Calculated properties

3C-SiC (space group F-43m), Zr on C's site, charge +2, Zr relaxed off the site, like an interstitial beside a vacancy, no free-carrier scattering, 1e20 defects/cm³ by PBEsol (partly with r²SCAN force constants) + T-matrix and Boltzmann transport (remark: the same calculation in r2SCAN missed its lab check on dopants that give free carriers; the defect's scattering is probably a little low; from a small supercell, whose images affect the defect strongly) → mode-averaged phonon-defect scattering rate at ν = 2 THz 1.6 ns⁻¹, mode-averaged phonon-defect scattering rate at ν = 3 THz 13 ns⁻¹, mode-averaged phonon-defect scattering rate at ν = 4 THz 120 ns⁻¹, mode-averaged phonon-defect scattering rate at ν = 6 THz 320 ns⁻¹, mode-averaged phonon-defect scattering rate at ν = 8 THz 220 ns⁻¹, mode-averaged phonon-defect scattering rate at ν = 12 THz 220 ns⁻¹